Simulation summary

Compound; Space group; System; Method; Remark; Result
InGaSe2; -; sheet, +0.8% uniaxial strain in its plane, at right angles to a shortest lattice vector; GGA-PBE; -; "energy relative to the unstrained cell 0.281 meV/atom; uniaxial stress, positive in tension 0.429 N/m"
LaBaLiTeO6; F-43m; -; HSE06@PBE; -; calculated smallest direct gap 5.684 eV
SrCdF4; R-3m; -; GGA-PBEsol; -; "elastic constant C33 128.9 GPa; elastic constant C44 38.30 GPa; Poisson's ratio (Hill average) 0.348; longitudinal speed of sound in a polycrystal 4.928 km/s; transverse speed of sound in a polycrystal 2.378 km/s; elastic Debye temperature 326.8 K"
ZrVPt2Si2; Pmn21; spins ferromagnetic; LAK; -; net moment 0.18 μB/atom
TiSe2; -; isolated sheet; GGA-PBE; -; density of states within about 0.2 eV of the Fermi level 0.304 states/eV per atom
SnGe2Te3; Cm; -; GGA-PBE; -; hole mass (harmonic mean over directions) 0.123 m_e
ReMo2WS8; -; isolated sheet; GGA-PBEsol; -; work function 4.34 eV
Zn2MgO3; P3m1; -; DFT-LDA; without LO-TO splitting; top optical phonon 605 cm-1